DFT results

1. FePtBi6 (space group C2/m): r2SCAN density 11.10 g/cm³, mean distance to the nearest neighbour 2.660 Å, lattice constant a 13.65 Å, lattice constant b 9.639 Å, lattice constant c 9.659 Å, β of the conventional cell 134.9 °
2. LiBi4Ta3O14 (space group C2/c): r2SCAN (remark: doubtful) mean electron effective mass 1.39 electron masses
3. Hf4Fe4Co2Rh2AlIn3 (space group Fmm2): PBEsol computed band gap 0.00 eV
4. Mg2MoInO6 (space group R3), +2% (0001) biaxial strain: MACE-MPA-0 (machine-learned potential) volume 11.9 Å³ per atom
5. Y7Ni2TeSe (space group Imm2), -1% uniaxial strain along [001]: PBEsol volume 24.4 Å³ per atom
6. HfOs4Zn2Ge (space group P4/mmm): r2SCAN bulk modulus 245 GPa
7. HfCuGa2 (space group Cmcm): PBEsol (remark: without LO-TO splitting) highest zone-center phonon frequency 258 cm⁻¹
8. M'-LuTaO4 (space group P2/c), +1.5% (010) biaxial strain: r2SCAN onset of strong absorption (10 per μm) 5.020 eV, reflectance at 589 nm 14.10 %, refractive index at 589 nm 2.203, extinction coefficient at 589 nm 0.000, refractive index at 193 nm 2.459, extinction coefficient at 193 nm 0.950